Ti2IrO5 [#12], neutral vacant Ti site (site 1 of 2), cell size N_atoms = 48 by PBEsol+DMFT => max. long-lived d moment (PM state) 0.608 μB, largest instantaneous d-shell magnetic moment 1.329 μB
Heusler Co2MnGa, Ga-site W, 1/8 substitution by DFT-PBEsol => substitutional energy 0.90 eV
HfNi6Ga6 [C2/m], Ge substituting for Ga (site 3 of 3), 1 in 12 by DFT (r2SCAN) => average DOS within approximately ±0.4 eV of the Fermi level 0.577 states/eV per atom
Zr3Au3Cu2 [P-62m], (10-10) surface, 5.9 Å film by hybrid DFT (HSE06) => average DOS within approximately ±0.2 eV of the Fermi level 0.885 states/eV per atom
La3NiIn5 [P31m] by DFT (r2SCAN) => lattice constant a 7.691 Å, lattice constant c 4.660 Å
AgCu8Se6 [#148], Se-site I, 1/12 substitution by vdW-DF2 => average DOS within approximately ±0.4 eV of the Fermi level 0.511 states/eV per atom
NiAu4 (1 1 0) surface [#87], 4.5-Å-thick slab by DFT (r2SCAN) (remark: doubtful: the average over energy may be far from the value at the Fermi level itself, and can even change the other way) => average DOS within approximately ±0.2 eV of the Fermi level 0.745 states/eV per atom
MgRhIn2 (0 0 1) surface [#63], 8.4-Å-thick slab by HSEsol => average DOS within approximately ±0.2 eV of the Fermi level 0.366 states/eV per atom